Computed values

- AgZnTe<sub>2</sub> (110) (I-42d, tetragonal), 6.6 Å thin film: PBEsol+D3 (remark: doubtful: it includes the strain energy of another functional's geometry) surface energy 0.57 J/m²
- InSbSTe<sub>2</sub> (Pm, monoclinic), free-standing 2D crystal, 1-layer slab: r²SCAN+D3(BJ)-ATM+SOC (remark: doubtful) ionization potential 5.51 eV
- B2PSb (R3m), (11-20) surface, 10.4 Å film: vdW-DF-cx ionization potential 4.72 eV
- ZrInTe (100) (I4/mmm, tetragonal), 6.0 Å thin film: HSE12s (remark: doubtful: it includes the strain energy of another functional's geometry) surface energy 1.05 J/m²
- ilmenite CdSnO<sub>3</sub> (R-3, rhombohedral): HSE06 calculated widest gap near the Fermi level 2.743 eV, calculated gap between filled and empty levels 2.743 eV [experiment: band gap = 3.07 eV (ilmenite)]
- SnGe<sub>5</sub> (P2<sub>1</sub>, monoclinic), neutral hydrogen at an interstitial site, 24-atom simulation cell, Sn-rich chemical potentials: MACE-MPA-0 (machine-learned potential) defect formation energy 0.24 eV
- ordered Cs<sub>0.5</sub>Rb<sub>0.5</sub>NpCuS<sub>3</sub> (Amm2, orthorhombic): HISS largest spin moment on one atom 2.898 μB
- CsLiTeBr<sub>2</sub>Cl<sub>4</sub> (C2, monoclinic): HSE06 calculated band gap 3.56 eV
- Na<sub>2</sub>LiTaS<sub>4</sub> (P-42m, tetragonal), tantalum-site tungsten, substituted fraction x = 1/4: DSH (remark: doubtful) calculated widest gap near the Fermi level 3.393 eV
- Fe<sub>2</sub>PtB<sub>2</sub> (P4/mbm, tetragonal): GGA-PBEsol density of states within about 0.4 eV of the Fermi level 0.738 states/eV per atom, spin polarisation near the Fermi level -27.97 %, shear modulus (Hill average) 97.22 GPa, Young's modulus (Hill average) 259.5 GPa, elastic constant C11 411.2 GPa, elastic constant C12 194.3 GPa
- Y<sub>2</sub>CoS (P2<sub>1</sub>/m, monoclinic): MACE-MPA-0 (machine-learned potential) volume 21.3 Å³ per atom
- Sc<sub>8</sub>SnSb<sub>5</sub> (I-4, tetragonal), neutral nitrogen at an interstitial site, calculated in a cell of 28 atoms: LDA density of states within about 0.4 eV of the Fermi level 0.833 states/eV per atom
- CdCrF<sub>6</sub> (R-3, rhombohedral), cadmium-site bismuth, substituted fraction x = 1/4: LDA+U net spin moment of the cell 9 μB, largest spin moment on one atom 2.273 μB
- Mo<sub>2</sub>VO<sub>6</sub> (P4<sub>2</sub>/mnm, tetragonal): GGA-PBEsol density of states within about 0.4 eV of the Fermi level 0.487 states/eV per atom, spin polarisation near the Fermi level 27.41 %, largest spin moment on one atom 0.717 μB
- RuIr<sub>3</sub>Co (C2/m, monoclinic): GGA-PBEsol density of states within about 0.2 eV of the Fermi level 1.027 states/eV per atom, spin polarisation near the Fermi level -4.09 %, shear modulus (Hill average) 164.5 GPa, Young's modulus (Hill average) 424.6 GPa, largest spin moment on one atom 1.534 μB, Poisson's ratio (Hill average) 0.291
- CrTi<sub>2</sub>NbN<sub>4</sub> (R3m, rhombohedral): r²SCAN+rVV10 density of states within about 0.4 eV of the Fermi level 0.387 states/eV per atom, spin polarisation near the Fermi level 2.07 %, largest spin moment on one atom 2.427 μB